At the r²SCAN level, monoclinic Ga4Se7Sn in Pc (+1% uniaxial strain along [001], other dimensions held) shows a strain energy per atom of 0.376 meV per atom and a uniaxial stress σ (positive in tension) of 0.572 GPa.
At the PBEsol+D3(BJ) level, trigonal ClPZn2 in P3m1 (+2% biaxial strain in the (0001) plane) shows a strain energy per atom of 7.605 meV per atom and a mean in-plane stress (negative in compression) of 2.861 GPa.
According to PBE, orthorhombic AlAsGaSb in Pmm2 (-1% biaxial strain in the (001) plane) has a strain energy per atom of 1.603 meV per atom and a mean in-plane stress (negative in compression) of -0.930 GPa.
According to PET-OMat-S (machine-learned potential), WMo6C7 in Cm (+1% biaxial strain in the (100) plane) has a strain energy per atom of 4.235 meV per atom and a mean in-plane stress (negative in compression) of 6.496 GPa.
At the PBEsol level, trigonal H3Li2Na in P-3m1 (+2% uniaxial strain along [11-20], other dimensions held) shows a strain energy per atom of 0.826 meV per atom and a uniaxial stress σ (positive in tension) of 1.343 GPa.
According to SevenNet-0 (machine-learned potential), CrMoN2 in Pmm2 (-1% biaxial strain in the (001) plane) has a strain energy per atom of 3.345 meV per atom and a mean in-plane stress (negative in compression) of -5.678 GPa.
At the rigid-ion Morse (force field) level, BaSrTi2O6 in Amm2 (+1% biaxial strain in the (001) plane) (remark: doubtful) shows a strain energy per atom of 2.645 meV per atom and a mean in-plane stress (negative in compression) of 3.353 GPa.
At the PBEsol level, zinc-blende boron monophosphide in F-43m (-1.2% biaxial strain in the (110) plane) shows a strain energy per atom of 4.777 meV per atom and a mean in-plane stress (negative in compression) of -5.493 GPa.
According to SCAN, cubic magnesium monoxide (MgO) in Fm-3m (+1.2% biaxial strain in the (001) plane) has a strain energy per atom of 2.755 meV per atom and a mean in-plane stress (negative in compression) of 3.842 GPa.
At the Stillinger-Weber (force field) level, Hg6ZnSeTe6 in R3m (+2% uniaxial strain along [0001]) shows a strain energy per atom of 2.078 meV per atom and a uniaxial stress σ (positive in tension) of 1.052 GPa.
At the PW91 level, wurtzite copper monochloride (+1% uniaxial strain along [1-100]) shows a strain energy per atom of 0.144 meV per atom and a uniaxial stress σ (positive in tension) of 0.303 GPa.
According to EAM (force field), tetragonal Al4CoNi3 in P4/mmm (-0.75% biaxial strain in the (001) plane) has a strain energy per atom of 0.067 meV per atom and a mean in-plane stress (negative in compression) of -0.019 GPa.